First-principles data

Formula  Space group  System  Method  Result
Th₄B  Pm3̄m, #221  -  r2SCAN+rVV10  formation energy per atom 0.10 eV per atom
O3-NaCoO2  R-3m  (10-11) surface, no spin  r2SCAN meta-GGA  γ_surf 1.61 J m⁻²
BaBe₂O₃  R3, #146  -  r2SCAN+rVV10  mean atomic volume 12.2 Å³/atom
AgBiSbTe₄  R3m, #160  -  r2SCAN+D4  net magnetization 0.00 Bohr magnetons per atom